Simulation summary

monoclinic Pd<sub>3</sub>NiHf<sub>3</sub>As<sub>4</sub> (space group Pm) | r2SCAN | plasma frequency ω<sub>p</sub>: 0.84 eV | v<sub>F</sub>,rms: 2.27 ×10⁵ m/s | figure of merit ρ<sub>0λ</sub>: 178 ×10⁻¹⁶ Ω m² | minimum plasma frequency: 0.59 eV | maximum Drude plasma frequency: 0.98 eV | product of resistivity and electron mean free path along the most favourable axis: 118 ×10⁻¹⁶ Ω m²
Y3Ni4Zn7 (space group C2/m) | r2SCAN | plasma frequency ω<sub>p</sub>: 3.61 eV | v<sub>F</sub>,rms: 4.04 ×10⁵ m/s | figure of merit ρ<sub>0λ</sub>: 16.6 ×10⁻¹⁶ Ω m² | minimum plasma frequency: 2.79 eV | maximum Drude plasma frequency: 4.68 eV | product of resistivity and electron mean free path along the most favourable axis: 10.4 ×10⁻¹⁶ Ω m²